Calculated properties

Crystal & Case & Method & Remark & Smallest-magnitude principal value of the ¹³C hyperfine tensor [MHz] & A(¹³C) principal value (second largest in magnitude) [MHz] & ¹³C hyperfine tensor eigenvalue with the largest absolute value [MHz] & Core-polarization correction to the ¹³C Fermi-contact hyperfine coupling [MHz] \\
\hline
4H-silicon carbide & vacancy–F complex (Vac_Si–Fᵢ), 4H polytype, charge 0, spin 3/2, on the hexagonal site of Si, about Cs symmetry, nucleus: C with 4 Si at 1.87 to 1.90 Å, 2.87 Å from the atom with the most spin, mean of 2 alike & DFT-HSE06 & a state with opposed spins is lower; not HSE06's ground state & 5.68 & 5.78 & 10.1 & -1.33 \\